Calculated properties

We ran HSEsol on Cs2LuO2F (space group Cmcm) and found that its average volume per atom is 21.9 A^3/atom.